O3PdZn [R-3] (at 300 K) was studied in r2SCAN, where its frequency below which phonons contribute 50% of κL in 100 nm grains equals 88 cm-1 and its frequency below which phonons contribute 90% of κL in 100 nm grains equals 208 cm-1.
Ca2Li4MgN6Si2 [C2/m] (at 300 K) was studied in r2SCAN, where its frequency below which phonons contribute 50% of κL in 100 nm grains equals 141 cm-1 and its frequency below which phonons contribute 90% of κL in 100 nm grains equals 327 cm-1.